First-principles data

According to HSE06+D3(BJ), SnH3BrClF [Pnma] has a lowest optical-branch frequency at the BZ center (negative for an imaginary mode) of 12.76 cm⁻¹.

According to DFT-r2SCAN, C15 CaIr₂ has a lowest optical-branch frequency at the BZ center (negative for an imaginary mode) of 62.00 cm⁻¹.

At the SevenNet-l3i5 (machine-learned potential) level, Au₂Sc₃Zn [No. 123] shows a lowest optical-branch frequency at the BZ center (negative for an imaginary mode) of 51.93 cm⁻¹.

At the PET-OMat-S (machine-learned potential) level, Ta2RuN3 [P-6] shows a lowest optical-branch frequency at the BZ center (negative for an imaginary mode) of -127.1 cm⁻¹.